{"formula": "cubic AlCo4Nb", "sg": "No. 216", "case": "cadmium-on-aluminum substitution (Cd(Al)), 1 out of 4", "xc": "optB86b-vdW", "DOS near EF (about ±0.4 eV) [states/eV per atom]": 1.366, "net μ_spin per cell [μB]": 0.012, "highest spin moment of any atom [μB]": 0.001}
{"formula": "monoclinic AsSbSnZn", "sg": "No. 9", "case": "gallium-on-zinc substitution (Ga(Zn)), 1 out of 8", "xc": "r2SCAN", "remark": "doubtful", "substitution energy E_sub [eV]": 0.43}
{"formula": "D022 InPd3", "case": "tin-on-palladium substitution (Sn(Pd)) (site 2 of 2), 1 out of 24", "xc": "PBEsol", "remark": "doubtful", "substitution energy E_sub [eV]": 0.11}
{"formula": "orthorhombic ordered Ta0.5Nb0.5Pt2", "sg": "No. 65", "xc": "HSE06", "remark": "doubtful: it includes the strain energy of another functional's geometry", "TaPt2–NbPt2 mixing energy (I4/mmm endmembers as reference) [meV per atom]": -0.538}